DFT results

crystal, space group, functional, remark, result
Be2PH, "Pm, no. 6", r²SCAN with spin–orbit coupling, -, valence-band spin splitting 25 meV; spin-orbit-induced spin splitting in the conduction band 0.00 meV
NaAu2, Fd-3m, r²SCAN, -, CIELAB lightness L* 81; CIE a* 17; b* 8; C* (CIELAB color) 18
HfFe4Ni15, "P4/mmm, no. 123", r²SCAN, -, worst-axis ρ0λ 32.9 ×10⁻¹⁶ Ω m²; spin polarization of the current 58 %
Sc2Mg2Ag2AuZn, P-4m2, r²SCAN, -, volume 18.4 A^3/atom
La4AuPTe2, P2/m, r²SCAN+rVV10, -, reflectance at a wavelength of 450 nm 26 %; reflectance at a wavelength of 550 nm 22 %; reflectance at a wavelength of 633 nm 23 %; reflectance at a wavelength of 650 nm 23 %
PdPtAg2, "P63/mmc, no. 194", r²SCAN, "metallic, and in good metals electrons carry most of the heat", Pugh ratio (K/G) 3.04; longitudinal sound velocity 4.17 km s⁻¹; shear wave velocity 1.99 km s⁻¹; average sound velocity 2.24 km s⁻¹; Debye temperature 265 K; minimal lattice thermal conductivity (k_min) 0.71 W/(m·K)
Rb2CuBr4, P4/mmm, r²SCAN+U+rVV10, -, magnitude of the Cu quadrupole coupling constant 28.1 MHz; highest Cu NQR frequency 14.0 MHz; zz component of the Br electric-field-gradient tensor in its principal axis system 28.7 ×10²¹ V/m²; η of the EFG at Br 0.30; magnitude of the Br quadrupole coupling constant 214 MHz; highest Br NQR frequency 109 MHz
SrLa2Ag2, "P4/mbm, no. 127", r²SCAN, -, real part of the dielectric function at 633 nm -8.1; imaginary part of the dielectric constant at a wavelength of 633 nm 12
Tb7PtI12, R-3, r²SCAN+rVV10, -, number of electrons in occupied 5d states per Tb atom 2.1; number of electrons in occupied 5d states per Pt atom 8.6; occupied Pt 5d band center relative to the valence band maximum -4.19 eV; number of electrons in occupied 5p states per I atom 5.3; occupied I 5p band center relative to the valence band maximum -4.50 eV
BaMnO2At, Cmcm, r²SCAN+U+rVV10, -, me* along c 1.0 m_e; me* along a 7.7 m_e; electron mass parallel to the b-axis 48 m_e
CuCd2InS4, "I-42m, no. 121", r²SCAN shifted to the HSE06 gap, -, calculated absorption onset relative to the band gap 0.05 eV; absorption threshold for vertical transitions at α = 10 μm⁻¹ 2.86 eV; α at 589 nm (direct transitions only) 6.3 per μm; maximum theoretical PV efficiency for a 0.5-micrometer-thick absorber (direct absorption only) 30.8 %
Ti3Ni3GeSi2, "P-62m, no. 189", r²SCAN, "metallic, and in good metals electrons carry most of the heat", Pugh ratio (K/G) 1.90; longitudinal sound velocity 6.98 km s⁻¹; shear wave velocity 3.88 km s⁻¹; average sound velocity 4.32 km s⁻¹; Debye temperature 544 K; minimal lattice thermal conductivity (k_min) 1.5 W/(m·K)